{"formula": "rearranged configuration of F-bearing a-SiO₂ after F-for-O substitution (2.1 O nm⁻², 2 F per O)", "case": "reaction O(surface) + 2 HF(g) → 2 F(surface) + H2O(g), surface unit cell of 1.45 nm²", "xc": "rev-vdW-DF2//r2SCAN+rVV10", "remark": "not checked against measurements; one patch of a glass that a learned potential made", "avg. reaction energy, zero to current coverage [eV]": -1.02, "incremental reaction energy, averaged from 1.4 per nm² up to this coverage [eV]": -0.81}
{"formula": "a-InGaZnO (In:Ga:Zn = 4:2:3)", "case": "O atom (neighbours Zn at 1.96 Å (which has 4 O), Ga at 2.02 Å (3 O), Zn at 2.06 Å (4 O), In at 2.09 Å (6 O); 3.17 Å from the defect) at an O vacancy holding one H (charge -1; as H on metal; the missing O was bonded to 1 In, 1 Ga and 1 Zn; nearest metals Ga at 1.4 Å, In at 1.8 Å, Zn at 2.2 Å, In at 3.2 Å and Zn at 3.3 Å)", "xc": "LAK on r2SCAN geometries", "remark": "such values missed their lab check; a learned potential made the glass; it may ionize in a larger cell; metals trap two of the electrons, and in HSE06 such forms are almost never as stable as charge +1", "¹⁷O quadrupolar coupling constant C_Q [MHz]": 1.77, "EFG asymmetry parameter η": 0.73}